Calculated properties

When a (0 1 0) slab of VMgO3 [Cmcm, no. 63] (15.2 Å film) is calculated with DFT (PBEsol), the E_surf is 0.81 J/m².

When a neutral S vacancy (site 2 of 2) in In7GaSe6S2 [P3m1] (48-atom cell, from the pure elements) is calculated with N12 (remark: doubtful: it includes the strain energy of another functional's geometry), the defect formation energy is 2.29 eV.

We ran PBEsol+SOC on a (1 0 1) slab of FeMn2B2 [P4/mbm, no. 127] (5.1 Å film) and found that its E_vac − EF is 4.32 eV.

When a (10-10) slab of InZnSc [P-62m, no. 189] (6.6 Å film) is calculated with DFT (PBEsol), the E_surf is 1.31 J/m².

When a (1 1 0) slab of SnHf8 [I4/mmm, no. 139] (13.4 Å film) is calculated with SCAN+rVV10, the DOS within ~0.2 eV of EF is 1.432 states/eV per atom.

We ran DFT-LDA on a (0 1 0) slab of CuAgCs2O4 [Amm2, no. 38] (13.0 Å film) and found that its calculated lowest direct bandgap is 0.924 eV.

We ran vdW-DF2 on a chlorine substitutional on sulfur (Cl(S)) in Sn3HfS2Se6 [P2/m, no. 10] (1 in 4) (remark: doubtful: it includes the strain energy of another functional's geometry) and found that its substitutional energy is -1.21 eV.

We ran r2SCAN meta-GGA on L12 CuPd3 and found that its DOS within ~0.2 eV of EF is 0.969 states/eV per atom.

When a (0 0 1) slab of FeHfGe [P4/nmm, no. 129] (12.4 Å film) is calculated with r2SCAN-L (remark: doubtful: it includes the strain energy of another functional's geometry), the E_surf is 1.13 J/m².

We ran DFT-LDA on kieserite-type H2MnSeO5 (remark: not the ground state) and found that its calculated maximum bandgap in the neighbourhood of the Fermi energy is 1.072 eV and its calculated ε(lowest unoccupied) − ε(highest occupied) is 1.072 eV.

We ran DFT (PBEsol) on Cu6Co [R-3, no. 148] and found that its volume is 11.2 Å³/atom.

We ran r2SCAN meta-GGA on neutral antisite platinum on the magnesium sublattice (Pt(Mg)) in Pt2Sc3Mg [Pmc21, no. 26] (24-atom cell) and found that its average outward displacement of the defect's nearest neighbors is -0.025 Å and its largest displacement magnitude among host-lattice atoms is 0.461 Å.

When FeMn2C6N6 [P-31m, no. 162] is calculated with DFT (PBEsol), the largest on-site spin moment is 4.173 Bohr magnetons.

When a (1 1 0) slab of Ag2YLa [Fm-3m, no. 225] (7.8 Å film) is calculated with HSE06 hybrid DFT (remark: doubtful), the DOS within ~0.2 eV of EF is 0.840 states/eV per atom.

We ran PET-MAD-S 1.6 (machine-learned potential) on a neutral W vacancy in WInO4 [Cmmm] (24-atom cell, from the pure elements) and found that its defect formation energy is 6.95 eV.

We ran DFT (PBEsol) on Pb2ClF5 [I4mm, no. 107] and found that its volume is 24.1 Å³/atom.